Simulation summary

With SCAN, we obtain for the silver arsenide AgAs (space group P63/mmc) a N(E) within ~0.2 eV of E_F of 0.416 states/eV per atom and an average electron speed at the Fermi level of 7.498 10⁵ m/s. Calculations on Ni4As3Bi (space group Pmm2) (-1% uniaxial strain along [100]) with PBE yield a N(E) within ~0.2 eV of E_F of 0.621 states/eV per atom, an elastic strain energy of 0.414 meV/atom and a uniaxial stress (+ tensile, − compressive) of -0.854 GPa. Calculations on the niobium tungsten oxide NbWO4 (space group Cmmm) (uniaxial [100] strain of -2.4%) with PBE (remark: doubtful: the average over energy may be far from the value at the Fermi level itself, and can even change the other way) yield a N(E) within ~0.2 eV of E_F of 0.496 states/eV per atom. Calculations on GeSi3C3Sn (space group P3m1) (+1.6% uniaxial strain along [11-20]) with PBE+D3(BJ) yield a N(E) within ~0.2 eV of E_F of 0.113 states/eV per atom, an elastic strain energy of 2.364 meV/atom and a uniaxial stress (+ tensile, − compressive) of 3.431 GPa. With PBE+rVV10L, we obtain for the barium titanium tantalum oxide Ba2TiTaO6 (space group P4/mmm) (-3% biaxial strain parallel to (001), zero out-of-plane strain) a N(E) within ~0.2 eV of E_F of 0.209 states/eV per atom, an elastic strain energy of 36.92 meV/atom and a mean in-plane stress σ_∥ (positive = tensile) of -15.48 GPa. With PBE, we obtain for intermetallic TaVFe2 (space group P4/mmm) a N(E) within ~0.2 eV of E_F of 0.977 states/eV per atom, an average electron speed at the Fermi level of 2.712 10⁵ m/s, a spin polarisation near the Fermi level of -11.74 % and a maximum site-projected spin moment of 0.193 Bohr magnetons. With PBEsol, we obtain for ErGa2 (space group P6/mmm) (+1% biaxial strain in the (10-10) plane) a N(E) within ~0.2 eV of E_F of 1.863 states/eV per atom, an average electron speed at the Fermi level of 1.631 10⁵ m/s, a spin polarisation near the Fermi level of -74.33 %, a maximum site-projected spin moment of 2.481 Bohr magnetons, an elastic strain energy of 1.691 meV/atom and a mean in-plane stress σ_∥ (positive = tensile) of 1.389 GPa. Calculations on the gallium phosphide Ga4P3 (space group R-3m) with rev-vdW-DF2 (remark: doubtful) yield a N(E) within ~0.2 eV of E_F of 0.313 states/eV per atom. With LDA, we obtain for Ge2Ga2S5 (space group P-3m1) a N(E) within ~0.2 eV of E_F of 0.126 states/eV per atom. Calculations on intermetallic HfCu5 (space group F-43m) (10 GPa) with PBE yield a N(E) within ~0.2 eV of E_F of 0.541 states/eV per atom. Calculations on NiCu3 (space group Cmmm) (at 1.5 GPa) with AM05 yield a N(E) within ~0.2 eV of E_F of 0.500 states/eV per atom and an average electron speed at the Fermi level of 5.524 10⁵ m/s. In the lab, Co2MnGa (Fm-3m) shows an ordered moment of 3 μB (L21, for Mn). Calculations on Heusler Co2MnGa (space group Fm-3m) with PBE yield a N(E) within ~0.2 eV of E_F of 0.533 states/eV per atom, an average electron speed at the Fermi level of 1.967 10⁵ m/s, a spin polarisation near the Fermi level of 76.00 % and a maximum site-projected spin moment of 2.611 Bohr magnetons. With r²SCAN, we obtain for Pb2GeSi (space group R3m) a N(E) within ~0.2 eV of E_F of 0.092 states/eV per atom. Calculations on Sn4C3Ge (space group P3m1) (biaxially strained by -0.75% in the (11-20) plane) with PBEsol yield a N(E) within ~0.2 eV of E_F of 0.244 states/eV per atom, an elastic strain energy of 1.170 meV/atom and a mean in-plane stress σ_∥ (positive = tensile) of -1.059 GPa. With PBE, we obtain for the hafnium titanium germanide HfTiGe2 (space group Pmma) (biaxially strained by +2% in the (001) plane) a N(E) within ~0.2 eV of E_F of 0.489 states/eV per atom. With PBE, we obtain for HfTaC2 (space group R-3m) (+2.4% uniaxial strain along [1-100]) a N(E) within ~0.2 eV of E_F of 0.281 states/eV per atom, an average electron speed at the Fermi level of 7.298 10⁵ m/s, an elastic strain energy of 9.751 meV/atom and a uniaxial stress (+ tensile, − compressive) of 10.95 GPa. With PW91, we obtain for intermetallic TaNbRu5Ir (space group Pmm2) a N(E) within ~0.2 eV of E_F of 1.083 states/eV per atom. With PBE, we obtain for the silver titanium sulfide AgTiS2 (space group R3m) a N(E) within ~0.2 eV of E_F of 0.564 states/eV per atom and an average electron speed at the Fermi level of 3.387 10⁵ m/s. With AM05, we obtain for GeSi3C6 (space group Cm) (biaxially strained by +2% in the (001) plane) a N(E) within ~0.2 eV of E_F of 0.154 states/eV per atom. Calculations on Ni6BSi2 (space group P-62m) (+1.6% biaxial strain parallel to (10-10), zero out-of-plane strain) with PBEsol yield a N(E) within ~0.2 eV of E_F of 0.458 states/eV per atom, an elastic strain energy of 7.289 meV/atom and a mean in-plane stress σ_∥ (positive = tensile) of 7.511 GPa. Calculations on a sheet of Re2S3Se with MS2 yield a N(E) within ~0.2 eV of E_F of 0.250 states/eV per atom. Calculations on the hafnium tungsten sulfide HfWS4 (space group C2/m) (in the HfZrS4 lattice) with rev-vdW-DF2 yield a N(E) within ~0.2 eV of E_F of 0.735 states/eV per atom. Calculations on a sheet of CoFePBr (on the lattice of MnFePBr) with PBE yield a N(E) within ~0.2 eV of E_F of 0.831 states/eV per atom, a spin polarisation near the Fermi level of -17.77 % and a maximum site-projected spin moment of 1.861 Bohr magnetons. With PBEsol, we obtain for ZrNb3Si2Ge2 (space group Pmm2) (+1.6% biaxial strain parallel to (001), zero out-of-plane strain) a N(E) within ~0.2 eV of E_F of 0.565 states/eV per atom and a mean in-plane stress σ_∥ (positive = tensile) of 6.625 GPa.